First-principles data

ZnIn2GeO6 in R3 by DFT-r2SCAN → lattice parameter a 5.273 Å, c 13.93 Å
Ca2Mg3Ag in P63/mmc, (10-10) surface, 10.5 Å film by DFT-HSE06 → theoretical bandgap 0.0 eV
Sr3LiAu2Sn3 in R32 by PET-OMAD-S (machine-learned potential) → volume 26 Å³/atom
Mo3TaSi2Ge6 in Pm, tungsten dopant on a molybdenum site (next to 5 Ge and 4 Si), substitution level 1/6 by DFT-r2SCAN → density of states within about 0.4 eV of the Fermi energy 0.210 states/eV per atom